Computed values

RuAl [Pm-3m], interstitial Cl, under 1 bar of Cl2, if no compound forms by r2SCAN+rVV10 on rescaled r2SCAN geometries (remark: not checked against measurements) -> log10 of the solubility in Cl atoms per host atom (100 °C) -66.1, log10 of the solubility in Cl atoms per host atom (400 °C) -38.8, log10 of the solubility in Cl atoms per host atom (800 °C) -26.1
Rh (rhodium) [Fm-3m], bound vacancy–chlorine pair, exposed to HCl and H2 at 1 bar each, equilibrium vacancy population, compound formation suppressed by r2SCAN+rVV10 on rescaled r2SCAN geometries (remark: not checked against measurements) -> log10 of the solubility in Cl atoms per host atom (100 °C) -52.1, log10 of the solubility in Cl atoms per host atom (400 °C) -30.4, log10 of the solubility in Cl atoms per host atom (800 °C) -20.2
Al3Sc [Pm-3m], interstitial Cl, under 1 bar of Cl2, if no compound forms by RPBE on rescaled r2SCAN geometries (remark: not checked against measurements) -> log10 of the solubility in Cl atoms per host atom (100 °C) -49.8, log10 of the solubility in Cl atoms per host atom (400 °C) -29.1, log10 of the solubility in Cl atoms per host atom (800 °C) -19.5
Ni3Al (trinickel aluminide) [Pm-3m], Cl in an interstitial position (Cl_{i}), HCl and H2 partial pressures of 1 bar each, compound formation neglected by r2SCAN+rVV10 on rescaled r2SCAN geometries (remark: not checked against measurements; run without spin, though r2SCAN would give the crystal moments; the small cell strains the interstitial, raising its energy) -> log10 of the solubility in Cl atoms per host atom (100 °C) -72.4, log10 of the solubility in Cl atoms per host atom (400 °C) -42.4, log10 of the solubility in Cl atoms per host atom (800 °C) -28.3
NiSi (nickel monosilicide) [Pnma], Cl in an interstitial position (Cl_{i}), Cl_Si plus the kicked-out Si atom, p_Cl2 = 1 bar, competing compounds not considered by r2SCAN+rVV10 on rescaled r2SCAN geometries (remark: not checked against measurements; the small cell strains the interstitial, raising its energy) -> log10 of the solubility in Cl atoms per host atom (100 °C) -66.6, log10 of the solubility in Cl atoms per host atom (400 °C) -38.9, log10 of the solubility in Cl atoms per host atom (800 °C) -26.0
Ir (iridium) [Fm-3m], bound vacancy–chlorine pair, equilibrated vacancies, P_Cl2 = 1 bar, provided no compound phase forms by r2SCAN meta-GGA (remark: not checked against measurements) -> log10 of the solubility in Cl atoms per host atom (100 °C) -63.2, log10 of the solubility in Cl atoms per host atom (400 °C) -36.5, log10 of the solubility in Cl atoms per host atom (800 °C) -24.1
Cu (copper) [Fm-3m], Cl in an interstitial position (Cl_{i}), HCl and H2 partial pressures of 1 bar each, compound formation neglected by r2SCAN+rVV10 on rescaled r2SCAN geometries (remark: not checked against measurements; the small cell strains the interstitial, raising its energy) -> log10 of the solubility in Cl atoms per host atom (100 °C) -73.9, log10 of the solubility in Cl atoms per host atom (400 °C) -43.2, log10 of the solubility in Cl atoms per host atom (800 °C) -28.9
Ta2N (ditantalum nitride) [P-31m], Cl in an interstitial position (Cl_{i}), Cl_N plus the kicked-out N atom, p_Cl2 = 1 bar, competing compounds not considered by r2SCAN meta-GGA (remark: not checked against measurements; the lowest interstitial has a host atom off its site, which may take a high barrier to reach) -> log10 of the solubility in Cl atoms per host atom (100 °C) -77.8, log10 of the solubility in Cl atoms per host atom (400 °C) -45.4, log10 of the solubility in Cl atoms per host atom (800 °C) -30.4